DFT results

Ti6Co7Al16 (space group Fm-3m), neutral Co-on-Ti antisite, 29-atom cell, from the pure elements by hybrid DFT (HSE06) (remark: doubtful: it includes the strain energy of another functional's geometry) → E$_{f}$ 0.8 eV
cubic AlB$_{3}$N$_{4}$ (space group P$\bar{4}$3m), neutral Al vacancy, 64-atom host supercell, chemical potentials taken from the elemental phases by N12 → E$_{f}$ 5.9 eV